r2SCAN gives an O atom (bonded to 1 In and 2 Ga; 2.55 Å from the defect) at an O vacancy holding one H (charge -1; as H on metal; the missing O was bonded to 1 In, 1 Ga and 1 Zn; nearest metals Zn at 1.5 Å, Ga at 1.9 Å, In at 2.2 Å, Zn at 2.7 Å and In at 3.1 Å) in InGaZnO4 (amorphous, low density, 5.24 g/cm³) (remark: such values missed their lab check; a learned potential made the glass; metals trap two of the electrons, and in HSE06 such forms are almost never as stable as charge +1) a ¹⁷O quadrupole coupling constant (C_Q) of 5.61 MHz and an electric field gradient asymmetry parameter of 0.43.